{"compound": "structural model 3 of the Si(001)/SiO2 interface", "system": "Si dangling bond (backed by three Si, a centre of the Pb family) with added O near the interface, 0.9 Å on the silicon side of interface no. 1", "method": "hybrid DFT (HSE06)", "remark": "one site in one model; the site was built around H, so may be tight; a lower structure may be missing; the passivant also bonds to other atoms; includes a wider rearrangement of the stack; its rebonding leaves an atom further out short of a bond; not checked against measurements", "passivation reaction energy referenced to molecular O2 (EF at Si mid-gap, negative = exothermic) [eV]": -4.67, "passivation energy E_pass (H2O in, H2 out, negative = exothermic) at midgap Fermi level of Si [eV]": -2.05}